Computed values

With ωB97X-D3(BJ), we obtain for the oxidative addition reaction NiCl2 + GeH4 → NiH(GeH3)Cl2 in the gas phase (remark: spin-contaminated; a species has a lower, rearranged form) an entropy of reaction at 298 K and 1 bar of -114.2 J/(mol K) and a ZPE contribution to the enthalpy of reaction of -4.2 kJ mol⁻¹.
With rev-vdW-DF2, we obtain for the band of the Ru-O stretch of O bonded to Ru (one mode per cell) at the reacting site after the step RuO4 → RuO3* + O* on bare (111)-oriented Cu (0.9 nm² cell) (remark: the product may have lower forms) an average length of the stretching bonds of 1.675 Å.
With r²SCAN, we obtain for the F_O–P_Si complex in hafnon (HfSiO4) (charge -4, C1 symmetry, local vibrational mode: the 3rd highest of 3, mostly of atoms other than the defect's P and F, in a phonon gap) (remark: may lie within the host's longitudinal optical band) a mode kinetic energy fraction on the 4th-largest contributor of 5 nearby O atoms of 0.06 and a mode kinetic energy fraction on the 5th-largest contributor of 5 nearby O atoms of 0.03.
With optB88-vdW//rev-vdW-DF2, we obtain for the reaction Ni(CH3N(CH3)CH2CHN(CH3)CH3)Cl2* → NiCl2* + CH3N(CH3)CH2CHN(CH3)CH3* on Ni-terminated δ-Ni2Si(100) (axes b < a < c) (remark: the same calculation in rev-vdW-DF2 missed its lab check) a forward activation barrier from the adsorbed reactant of 0.04 eV.
With r2SCAN molecular dynamics, we obtain for one impact of a neutral 50 eV Ar atom on Si0.5Ge0.5(100)-p(2×2) (clean, buckled dimers) (incident at 75° from the normal, on a line that passes 1.37 Å from Ge 1.4 Å below the top and 1.78 Å from Si 0.9 Å below the top, slab at 0 K, depths below the host's highest atom, negative above it) (remark: one trajectory, not a mean) a distance from the impinging particle to its closest neighbor after 25.9 fs of simulation time of 3.71 Å, a distance from the impinging particle to its closest neighbor after 30.1 fs of simulation time of 3.92 Å, a distance from the impinging particle to its closest neighbor after 72 fs of simulation time of 3.04 Å, a distance from the impinging particle to its closest neighbor after 99.5 fs of simulation time of 1.91 Å, a distance from the impinging particle to its closest neighbor after 111 fs of simulation time of 2.67 Å and a distance from the impinging particle to its closest neighbor after 158.6 fs of simulation time of 2.33 Å.
Calculations on an O atom (bonded to 1 Ga and 2 Zn; 3.18 Å from the defect) at an O vacancy (charge +2; the missing O was bonded to 3 Ga; nearest metals Ga at 2.3 Å, Ga at 2.3 Å, Ga at 2.9 Å, Ga at 3.0 Å and Zn at 3.3 Å) in amorphous Ga-Zn oxide (Ga:Zn = 5:1) with r²SCAN (remark: not checked against measurements; a learned potential made the glass; includes a lasting rearrangement of the glass; without the cell's charged background, about 0.2 eV higher per unit of positive charge; with the core hole its sign may differ) yield an initial-state oxygen 1s core-electron binding energy minus its mean value in the film without defects of -0.45 eV and an initial-state ΔBE(O 1s) vs. the same atom without the defect of 0.08 eV.
Calculations on the In_Ga–V_N complex in α-GaN (charge +2, spin 1/2, about Cs symmetry, nucleus: Ga with 4 N at 1.92 to 1.99 Å, 6.33 Å from the atom with the most spin, mean of 2 alike) with HSE06 (remark: rough, as it's sensitive to the k-mesh; the isotropic part lacks core polarization) yield an isotropic hyperfine parameter a(⁶⁹Ga) of 14.8 MHz and an axial hyperfine coupling constant b of ⁶⁹Ga (with A∥ = a + 2b) of 0.96 MHz.
With PBEsol on rescaled r2SCAN geometries, we obtain for a free-standing (11-20) nanofilm (thickness 1.13 nm) of molybdenum phosphide (MoP) (space group P-6m2, hexagonal) (7 atomic layers, with 5.6 Cl atoms/nm² adsorbed in an ordered layer on the top face, 300 K, current along [0001]) (remark: not checked against measurements; functionals differ widely on its moments; the adsorbed atoms are so close that they probably repel and overlap) a ballistic conductance normalised to width of 7.96 G₀/nm, a ballistic Landauer conductance per cross-sectional area G/A of 0.548 ×10¹⁵ S/m², a (G_bal/A)/(G_bal/A)_bulk of 0.723, a bulk-normalized conductivity (CRTA, same τ as bulk) of 0.332 and a ballistic conductance fraction max(G↑, G↓)/(G↑ + G↓) of 51 %.
Calculations on Cu_Ga in ordered Ga0.25Al0.75P (space group P-43m, cubic) (an ordered alloy) with DD-RSH-CAM (remark: less sure for a partly filled d or f shell; this method missed its lab check) yield an acceptor ionization energy (-1/0) of 0.44 eV, a (-1/0) thermodynamic transition level below the conduction band edge of 2.02 eV, a (-2/-1) thermodynamic transition level above the valence band edge of 1.84 eV and a (-2/-1) thermodynamic transition level below the conduction band edge of 0.62 eV.
Calculations on the reaction OH* + H2O2 → OOH* + H2O (surface group's replacement) on hydroxyl-terminated β-Ga2O3(010), 5.8 terminal OH and 5.8 bridging OH per nm² (1.37 nm² cell) with ωB97M-V//r2SCAN+rVV10 (remark: not checked against measurements; the path ends above the lowest product, and the step's own rise may be far lower) yield an energetic span of the reaction path, desorption included (largest rise from any state to a later one) of 1.40 eV.
Calculations on an O atom (of a hydroxyl; neighbours In at 2.15 Å (which has 6 O), In at 2.17 Å (5 O), In at 2.40 Å (6 O); H at 0.994 Å; 0.99 Å from the defect) at interstitial H (charge +1; as a hydroxyl; nearest metals In at 2.6 Å, Ga at 2.6 Å, In at 2.7 Å, In at 3.1 Å and In at 3.2 Å) in amorphous In-Ga-Zn oxide (In:Ga:Zn = 2:1:3) (1 eV broadening, energy scale calibrated to ZnO's measured peak) with r2SCAN with a full core hole (remark: not checked against measurements; a learned potential made the glass; includes a lasting rearrangement of the glass) yield an oxygen K-edge photoabsorption cross section at peak 1 of 2 of 0.70 Mb and an oxygen K-edge photoabsorption cross section at peak 2 of 2 of 1.32 Mb.
With HISS, we obtain for nitrogen vacancy near the HfO2/GaN(0001) interface (4.1 Å into the GaN from interface 1, the Ga face, (0001), of GaN against HfO2, at a site bonded to 4 Ga) (remark: one site in one model; shallow levels aren't counted) a charge state with minimum formation energy at the GaN VBM of 3 e and a stable charge state for the Fermi level at the GaN conduction band minimum of -1 e.
With RPBE//rev-vdW-DF2, we obtain for the reaction Al(CH3CH(CH2)CH3)3* → Al(CH3CH(CH2)CH3)2* + CH3CH(CH2)CH3* on Al-terminated RuAl(100) precovered with 1.9 CH3CH(CH2)CH3 per nm² (1.61 nm² cell) (remark: the clean surface was searched harder than the layer) a ΔEa,app (covered − clean), with gas-phase reference states of 1.18 eV.
Calculations on C on O's site next to a vacancy of O in alpha-quartz SiO2 (space group P3221) (net spin 1 μB at charge -1 and 0 μB at charge -2) with DD-r2SCAN yield a ΔQ in the one-dimensional configuration coordinate diagram (-1/-2) of 2.15 amu^½ Å and a largest atom displacement on changing charge state, -1/-2 of 0.28 Å.
With HISS, we obtain for the V_As + 2H defect close to the interface of Al2O3 on In0.5Ga0.5As(001) with cation termination (2.0 Å into the In0.5Ga0.5As from interface 1, the upper cation-terminated (001) face of In0.5Ga0.5As against Al2O3) (remark: one site in one model; includes a wider rearrangement of the stack; the passivant doesn't stay bonded at the defect; its depth differs with its charge; not checked against measurements) a binding energy relative to 2 free H atoms (positive if bound), Fermi level at the VBM of In0.5Ga0.5As of 4.98 eV.
With harmonic transition-state theory on rev-vdW-DF2, we obtain for C2H5* → CH3CH* + H* on the Si/Ti-terminated C54-TiSi2(131) surface (lattice parameters a < b < c) (remark: this method missed its lab check on barriers) a log10(kf/s⁻¹) at 200 °C of 6.7, a log10(kf/s⁻¹) at 300 °C of 7.8, a log10(kf/s⁻¹) at 400 °C of 8.5 and a log10 kb (s⁻¹ per site, unit coverages) at 300 °C of 5.7.
Calculations on CH2CHCHCH2(ads) on Ni2Al3(10-11) with Al termination with optB88-vdW//rev-vdW-DF2 (remark: the same calculation in rev-vdW-DF2 missed its lab check on binding energies) yield an adsorption free energy in the harmonic approximation at 200 °C and 10 Pa of -1.23 eV, an adsorption free energy in the harmonic approximation at 300 °C and 10 Pa of -0.95 eV and an adsorption free energy in the harmonic approximation at 400 °C and 10 Pa of -0.67 eV.
With ωB97X-D3(BJ), we obtain for the reactant complex of the gas-phase ligand exchange WH2Cp2 + BCl3 → WHCp2Cl + BHCl2 (singlet) a W–H separation for the bond that undergoes scission in the reaction of 1.81 Å, a W-H MBO (bond broken on reaction) of 0.47, a B–Cl separation for the bond that undergoes scission in the reaction of 1.82 Å, a B-Cl MBO (bond broken on reaction) of 1.14, a r_W–Cl (bond formed during the reaction) of 3.74 Å and a Mayer bond order for the tungsten–chlorine bond established in the course of the reaction of 0.04.
Calculations on the reaction Ti-O + H2S → Ti-SH + H-O of one molecule with one Ti-O bond in vitreous TiO2 (mean over 2 typical bonds) with r2SCAN on r2SCAN+rVV10 geometries (remark: barely checked against measurements; a learned potential made the glass; probably about 0.2 eV too low, to judge by coupled cluster on molecules; the search is unsure in glasses with a metal; many such bonds gave no path; the molecule may have easier ways to react; at some sites the attacked bond doesn't fully break; at some sites it includes a lasting rearrangement of the glass) yield an energy of the activated complex relative to the free gas and the bare glass of 3.94 eV.
With r2SCAN + T-matrix and Boltzmann transport, we obtain for interstitial H in AlSb (space group F-43m) (charge +1, no free-carrier scattering, 1e20 defects/cm³) (remark: this method missed its lab check on dopants that give free carriers; the defect's scattering is probably a little low; rough, as an atom is too loosely held to be harmonic) a phononic thermal conductivity kph at 200 K of 54.1 W/mK, a phononic thermal conductivity kph at 400 K of 29.5 W/mK and a phononic thermal conductivity kph at 600 K of 19.7 W/mK.
With r²SCAN, we obtain for S on O's site in monoclinic ZrO2 (space group P21/c) (on the 4e site with 3 Zr + 1 O neighbours at a mean 2.21 Å) a QTAIM charge of the S atom with the defect in the +4 charge state of 0.94 e.
With r²SCAN, we obtain for Ti_i in ordered ZnSe0.25S0.75 (space group P-43m, cubic) (an ordered alloy) (remark: the spin is unsure; a lower state may be missing) a N_unpaired (q = +4) of 0.0, a N_unpaired (q = +3) of 1, a N_unpaired (q = +2) of 2, a N_unpaired (q = +1) of 3, a m_loc(Ti), q = +3, PAW-sphere projection of 0.89 μB and a m_loc(Ti), q = +2, PAW-sphere projection of 1.53 μB.
With HSE06, we obtain for Ni_Sn in tetragonal rutile SnO2 (charge +1, spin 1/2, about C2v symmetry, nucleus: Sn with 6 O at 2.05 to 2.11 Å, 4.13 Å from the atom with the most spin, mean of 4 alike) a spin density integrated over the atom's Voronoi cell of 0.000 electrons.
With RPBE//rev-vdW-DF2, we obtain for atomic H adsorbed on Al/Ni-terminated NiAl(110) precovered with 2.4 acac per nm² (1.64 nm² cell, acac: acetylacetonate) (remark: the same calculation in rev-vdW-DF2 missed its lab check on clean surfaces; the layer rearranges into a lower form than its reference; the clean surface's cell may differ in width) a shift in adsorption energy vs. the clean surface (positive if weaker) of -0.07 eV.